Simulation summary

| Compound | Case | Method | Remark | Solution energy with chemical potentials set by rutile TiO2 and m-ZrO2 [eV per Ti] |
|---|---|---|---|---|
| slab model of the orthorhombic Pca21 ZrO2 (111) surface (free-standing, 6 cation layers) | polar axis c, with 1 × (OH⁻ added on the positive face and H⁺ added on the negative face), doped with 1 Ti for Zr per 46 Å² cell, dopants in the outermost cation layer at the polarization's negative face | PBEsol on r2SCAN+rVV10 geometries | not checked against measurements | 0.160 |